DFT results

According to r2SCAN+rVV10, Ba-doped m-ZrO2 (P21/c), 6.25 cat% Ba, with 3.12% compensating O vacancies (clamped to the polar phase's (111) plane at -2% biaxial strain, in its own lowest orientation, one quasi-random Zr30Ba2O62 cell) (remark: not checked against measurements) has an energy relative to the polar Pca21 film of 37.7 meV per formula unit.

At the HSE06 on r2SCAN+rVV10 geometries level, the antipolar Pbca phase of HfO2 with La substituted on 6.25% of the cation sites and 1.56% of the O sites vacant for charge compensation (clamped to the polar phase's (111) plane at +1% biaxial strain, in its own lowest orientation, one quasi-random Hf30La2O63 cell) (remark: not checked against measurements) shows an energy relative to the polar Pca21 film of -5.7 meV per formula unit.

According to DFT-LDA, antipolar orthorhombic (Pbca) ZrO2 (clamped to the polar phase's (101) plane at -1% biaxial strain, in its own lowest orientation) (remark: not checked against measurements) has an energy relative to the polar Pca21 film of -16.9 meV per formula unit.

At the GGA-PBEsol level, polar orthorhombic (Pca21) ZrO2 with Sr on 6.25% of the cation sites and compensating vacancies on 3.12% of the O sites (clamped to the polar phase's (111) plane at 0% biaxial strain, in its own lowest orientation, one quasi-random Zr30Sr2O62 cell) (remark: not checked against measurements) shows an energy relative to the polar Pca21 film of 0.0 meV per formula unit.

At the HSE06 on r2SCAN+rVV10 geometries level, polar orthorhombic (Pca21) Hf0.5Zr0.5O2 with Sr on 3.12% of the cation sites and compensating vacancies on 1.56% of the O sites (clamped to the polar phase's (001) plane at +2% biaxial strain, in its own lowest orientation, one quasi-random Zr16Hf15SrO63 cell) (remark: not checked against measurements) shows an energy relative to the polar Pca21 film of -14.0 meV per formula unit.

According to DFT-LDA, the antipolar Pbca phase of HfO2 with In substituted on 6.25% of the cation sites and 1.56% of the O sites vacant for charge compensation (clamped to the polar phase's (001) plane at +2% biaxial strain, in its own lowest orientation, one quasi-random Hf30In2O63 cell) (remark: not checked against measurements) has an energy relative to the polar Pca21 film of -22.6 meV per formula unit.

At the DFT-LDA level, tetragonal (P42/nmc) Hf0.5Zr0.5O2 with Sn on 6.25% of the cation sites (clamped to the polar phase's (111) plane at 0% biaxial strain, in its own lowest orientation, one quasi-random Hf15Zr15Sn2O64 cell) (remark: the same calculation in r2SCAN+rVV10 missed its lab check) shows an energy relative to the polar Pca21 film of 38.7 meV per formula unit.

At the GGA-PBEsol level, yttrium-doped tetragonal HfO2 (space group P42/nmc) with Y on 6.25% of its cation sites and compensating vacancies on 1.56% of its O sites (clamped to the polar phase's (111) plane at -2% biaxial strain, in its own lowest orientation, one quasi-random Hf30Y2O63 cell) (remark: the same calculation in r2SCAN+rVV10 missed its lab check; the tetragonal cell is distorted, and is tetragonal only on average) shows an energy relative to the polar Pca21 film of 14.9 meV per formula unit.

According to HSE06 on r2SCAN+rVV10 geometries, Zn-doped m-Hf0.5Zr0.5O2 (P21/c), 3.12 cat% Zn, with 1.56% compensating O vacancies (clamped to the polar phase's (111) plane at 0% biaxial strain, in its own lowest orientation, one quasi-random Zr16Hf15ZnO63 cell) (remark: not checked against measurements; the monoclinic phase is strongly distorted) has an energy relative to the polar Pca21 film of 14.0 meV per formula unit.

According to r²SCAN, P42/nmc tetragonal ZrO2 containing 6.25% tin on the metal sites (clamped to the polar phase's (111) plane at +2% biaxial strain, in its own lowest orientation, one quasi-random Zr30Sn2O64 cell) (remark: the same calculation in r2SCAN+rVV10 missed its lab check; the tetragonal cell is distorted, and is tetragonal only on average) has an energy relative to the polar Pca21 film of 12.5 meV per formula unit.

According to r²SCAN, antipolar orthorhombic (Pbca) Hf0.5Zr0.5O2 with Gd on 12.5% of the cation sites and compensating vacancies on 3.12% of the O sites (clamped to the polar phase's (111) plane at +2% biaxial strain, in its own lowest orientation, one quasi-random Hf14Zr14Gd4O62 cell) (remark: not checked against measurements; the polar phase is strongly distorted) has an energy relative to the polar Pca21 film of -6.9 meV per formula unit.

At the r2SCAN+rVV10 level, Sc-doped m-HfO2 (P21/c), 6.25 cat% Sc, with 1.56% compensating O vacancies (clamped to the polar phase's (001) plane at +1% biaxial strain, in its own lowest orientation, one quasi-random Hf30Sc2O63 cell) (remark: not checked against measurements) shows an energy relative to the polar Pca21 film of -43.2 meV per formula unit.

According to GGA-PBEsol, the antipolar Pbca phase of ZrO2 with Er substituted on 6.25% of the cation sites and 1.56% of the O sites vacant for charge compensation (clamped to the polar phase's (001) plane at -2% biaxial strain, in its own lowest orientation, one quasi-random Zr30Er2O63 cell) (remark: not checked against measurements) has an energy relative to the polar Pca21 film of -36.3 meV per formula unit.

According to GGA-PBEsol, N-substituted m-phase ZrO2 (P21/c) with an anion-site N fraction of 3.12% and a compensating O-vacancy fraction of 1.56% (clamped to the polar phase's (111) plane at +2% biaxial strain, in its own lowest orientation, Zr32O61N2 cell) (remark: not checked against measurements) has an energy relative to the polar Pca21 film of -19.4 meV per formula unit.

According to HSE06 on r2SCAN+rVV10 geometries, monoclinic Hf0.5Zr0.5O2, space group P21/c, with La on 6.25% and Ta on 6.25% of cation sites (clamped to the polar phase's (001) plane at 0% biaxial strain, in its own lowest orientation, one quasi-random Hf14Zr14La2Ta2O64 cell) (remark: not checked against measurements) has an energy relative to the polar Pca21 film of -36.5 meV per formula unit.

According to HSE06 on r2SCAN+rVV10 geometries, O-deficient t-ZrO2 (P42/nmc) with 1.56% of O sites vacant and uncompensated (clamped to the polar phase's (111) plane at 0% biaxial strain, in its own lowest orientation, Zr32O63 cell) (remark: the same calculation in r2SCAN+rVV10 missed its lab check) has an energy relative to the polar Pca21 film of 29.4 meV per formula unit.

According to r²SCAN, the antipolar Pbca phase of Hf0.5Zr0.5O2 with Er substituted on 6.25% of the cation sites and 1.56% of the O sites vacant for charge compensation (clamped to the polar phase's (001) plane at +2% biaxial strain, in its own lowest orientation, one quasi-random Hf15Zr15Er2O63 cell) (remark: not checked against measurements) has an energy relative to the polar Pca21 film of -16.7 meV per formula unit.

According to HSE06 on r2SCAN+rVV10 geometries, Be:HfO2 in the non-polar Pbcn phase, with Be on 3.12% of cation sites and compensating V_O on 1.56% of O sites (clamped to the polar phase's (001) plane at -2% biaxial strain, in its own lowest orientation, one quasi-random Hf31BeO63 cell) (remark: not checked against measurements) has an energy relative to the polar Pca21 film of -41.4 meV per formula unit.

According to GGA-PBEsol, the antipolar Pbca phase of ZrO2 with Be substituted on 3.12% of the cation sites and 1.56% of the O sites vacant for charge compensation (clamped to the polar phase's (111) plane at 0% biaxial strain, in its own lowest orientation, one quasi-random Zr31BeO63 cell) (remark: not checked against measurements) has an energy relative to the polar Pca21 film of -7.9 meV per formula unit.

At the HSE06 on r2SCAN+rVV10 geometries level, the antipolar Pbca phase of HfO2 with Gd substituted on 6.25% of the cation sites and 1.56% of the O sites vacant for charge compensation (clamped to the polar phase's (111) plane at -3% biaxial strain, in its own lowest orientation, one quasi-random Hf30Gd2O63 cell) (remark: not checked against measurements) shows an energy relative to the polar Pca21 film of -9.9 meV per formula unit.

At the DFT-LDA level, P42/nmc tetragonal HfO2 containing 12.5% cerium on the metal sites (clamped to the polar phase's (111) plane at 0% biaxial strain, in its own lowest orientation, one quasi-random Hf28Ce4O64 cell) (remark: the same calculation in r2SCAN+rVV10 missed its lab check; the tetragonal cell is distorted, and is tetragonal only on average) shows an energy relative to the polar Pca21 film of 31.7 meV per formula unit.

At the r2SCAN+rVV10 level, Lu-doped m-Hf0.5Zr0.5O2 (P21/c), 6.25 cat% Lu, with 1.56% compensating O vacancies (clamped to the polar phase's (111) plane at +2% biaxial strain, in its own lowest orientation, one quasi-random Hf15Zr15Lu2O63 cell) (remark: not checked against measurements) shows an energy relative to the polar Pca21 film of -6.0 meV per formula unit.

At the r²SCAN level, the antipolar Pbca phase of ZrO2 with Y substituted on 12.5% of the cation sites and 3.12% of the O sites vacant for charge compensation (clamped to the polar phase's (111) plane at +2% biaxial strain, in its own lowest orientation, one quasi-random Zr28Y4O62 cell) (remark: not checked against measurements; the polar phase is strongly distorted; a more distorted form of the stress-free polar phase is lower) shows an energy relative to the polar Pca21 film of -21.8 meV per formula unit.

According to GGA-PBEsol, the antipolar Pbca phase of Hf0.5Zr0.5O2 with Ba substituted on 3.12% of the cation sites and 1.56% of the O sites vacant for charge compensation (clamped to the polar phase's (111) plane at -2% biaxial strain, in its own lowest orientation, one quasi-random Zr16Hf15BaO63 cell) (remark: not checked against measurements) has an energy relative to the polar Pca21 film of -25.8 meV per formula unit.

According to GGA-PBEsol, polar orthorhombic (Pca21) HfO2 with La on 6.25% of the cation sites and Ta on 6.25% of the cation sites (clamped to the polar phase's (001) plane at +2% biaxial strain, in its own lowest orientation, one quasi-random Hf28La2Ta2O64 cell) (remark: not checked against measurements) has an energy relative to the polar Pca21 film of -10.5 meV per formula unit.

According to HSE06 on r2SCAN+rVV10 geometries, Nd-doped m-HfO2 (P21/c), 6.25 cat% Nd, with 1.56% compensating O vacancies (clamped to the polar phase's (001) plane at 0% biaxial strain, in its own lowest orientation, one quasi-random Hf30Nd2O63 cell) (remark: not checked against measurements) has an energy relative to the polar Pca21 film of -34.8 meV per formula unit.

According to r²SCAN, monoclinic (P21/c) Hf0.5Zr0.5O2 (clamped to the polar phase's (011) plane at -2% biaxial strain, in its own lowest orientation, one quasi-random Hf16Zr16O64 cell) (remark: not checked against measurements) has an energy relative to the polar Pca21 film of -52.1 meV per formula unit.

At the GGA-PBEsol level, Y-doped m-HfO2 (P21/c), 12.5 cat% Y, with 3.12% compensating O vacancies (clamped to the polar phase's (111) plane at +2% biaxial strain, in its own lowest orientation, one quasi-random Hf28Y4O62 cell) (remark: not checked against measurements) shows an energy relative to the polar Pca21 film of 5.2 meV per formula unit.

According to r²SCAN, Ba-doped m-Hf0.5Zr0.5O2 (P21/c), 6.25 cat% Ba, with 3.12% compensating O vacancies (clamped to the polar phase's (111) plane at 0% biaxial strain, in its own lowest orientation, one quasi-random Hf15Zr15Ba2O62 cell) (remark: not checked against measurements) has an energy relative to the polar Pca21 film of 50.7 meV per formula unit.

According to r2SCAN+rVV10, P42/nmc tetragonal HfO2 containing 6.25% tin on the metal sites (clamped to the polar phase's (111) plane at +2% biaxial strain, in its own lowest orientation, one quasi-random Hf30Sn2O64 cell) (remark: this method missed its lab check; the tetragonal cell is distorted, and is tetragonal only on average) has an energy relative to the polar Pca21 film of 45.8 meV per formula unit.

According to HSE06 on r2SCAN+rVV10 geometries, scandium-doped tetragonal ZrO2 (space group P42/nmc) with Sc on 12.5% of its cation sites and compensating vacancies on 3.12% of its O sites (clamped to the polar phase's (001) plane at -2% biaxial strain, in its own lowest orientation, one quasi-random Zr28Sc4O62 cell) (remark: the same calculation in r2SCAN+rVV10 missed its lab check; the polar phase is strongly distorted) has an energy relative to the polar Pca21 film of -19.6 meV per formula unit.

According to GGA-PBEsol, Ce-doped monoclinic ZrO2 (P21/c) with 12.5% of cation sites substituted (clamped to the polar phase's (111) plane at +2% biaxial strain, in its own lowest orientation, one quasi-random Zr28Ce4O64 cell) (remark: not checked against measurements) has an energy relative to the polar Pca21 film of -1.1 meV per formula unit.